Formula; Space group; Method; Result
α-BaV2(P2O7)2; -; r2SCAN+U; "average Ba Bader charge 1.71 e; average V Bader charge 2.09 e; average P Bader charge 3.88 e; average O Bader charge -1.53 e"
Zr13Ti2; P-1; r2SCAN; "rigidity modulus 50.6 GPa; elastic modulus (E) 130 GPa; Poisson ratio 0.28; mass density 6.33 g/cm^3; bulk modulus under hydrostatic loading 98.8 GPa; A^U 0.23"
C11H9Cl2N3O; P-1; r2SCAN+rVV10; "effective mass of holes at an angle of 10° to [110] 6.0 m_e; effective mass of holes at an angle of 24° to [1−10] 12 m_e; hole effective mass at 2 degrees from the direction perpendicular to the ab plane 19 m_e"
CsPbCuF6; C2/m; r2SCAN+U; "distance between the nearest copper and fluorine atoms 1.86 Å; distance between the nearest lead and fluorine atoms 2.07 Å; distance between the nearest cesium and fluorine atoms 2.97 Å"
NaTlBaO3; C2/c; r2SCAN; "electron density-of-states effective mass 0.39 m_e; effective DOS Nc (T = 300 K) 6.1e+18 cm^-3; splitting between the lowest and second-lowest conduction bands 2.18 eV; hole effective mass mp* 2.9 m_e; valence-band density-of-states effective mass 5.9 m_e; NV (300 K) 3.6e+20 cm^-3"
Ho3Cu4Ge4; Immm; r2SCAN; "distance between the nearest copper and germanium atoms 2.46 Å; distance between the nearest holmium and germanium atoms 2.91 Å"
Ti5NbBi2; P-4m2; r2SCAN; "rigidity modulus 51.1 GPa; elastic modulus (E) 134 GPa; Poisson ratio 0.31; mass density 8.27 g/cm^3; bulk modulus under hydrostatic loading 115 GPa; A^U 0.95"
Sn2AsSe; R-3m; r2SCAN+rVV10; "Sn 5s partial density of states at the Fermi level per eV per Sn atom 0.25; Sn 5p partial density of states at the Fermi level per eV per Sn atom 0.23; As 4s partial density of states at the Fermi level per eV per As atom 0.023; As 4p partial density of states at the Fermi level per eV per As atom 0.54; Se 4p partial density of states at the Fermi level per eV per Se atom 0.49"
CdBeS2; P-4m2; r2SCAN; valence-band separation Ev1 − Ev2 0.00 eV
Rb2CuCr4O14·2H2O; P-1; r2SCAN+U; μ_0M_s 0.031 T
ZrGe; Fm-3m; r2SCAN; "rigidity modulus 53.1 GPa; elastic modulus (E) 138 GPa; Poisson ratio 0.30; mass density 6.65 g/cm^3; bulk modulus under hydrostatic loading 116 GPa; A^U 2.3"
MgPdF4; Cmmm; r2SCAN; "mh* along c 3.2 m_e; hole effective mass along the a axis 13 m_e; b-axis hole mass mh,b 18 m_e"